| compound | space group | functional | result |
|---|---|---|---|
| NaAgS | #67 | r²SCAN | formation enthalpy -0.7 eV per atom |
| CsSnH | #11 | vdW-DF-C09 | electron effective mass 0.18 m_0 |
| VCuPd2 | #123 | SevenNet-0 (machine-learned potential) | cell volume per atom 14 A^3/atom |
| Be3MgSeTe3 | #160 | r2SCAN+rVV10 | cell volume per atom 23 A^3/atom |